Formula & Space group & Method & Remark & B$_{0}$ [GPa] \\
\hline
Co8 Ni1 Pt1 Rh1 & No. 8 & MACE-MPA-0 (machine-learned potential) & - & 212 \\
AgZn2GaTe4 & Pm & PET-MAD-S 1.6 (machine-learned potential) & - & 44 \\
Al1 Cu1 Ga4 & No. 140 & PET-OMAD-S (machine-learned potential) & - & 74 \\
Ge3 Na1 Si3 & No. 36 & MACE-MPA-0 (machine-learned potential) & doubtful: it relaxed to a cell whose proportions differ from the given one's by over 8% & 58 \\
Ag1 Pd1 Sb4 & No. 123 & PBEsol & - & 84 \\
Ge4 Nb4 Pd1 Pt3 & No. 6 & PET-OMat-S (machine-learned potential) & - & 193 \\
Al3 Ni7 & No. 12 & PBEsol & - & 196 \\
As4 La5 S1 & No. 139 & PBEsol & - & 75 \\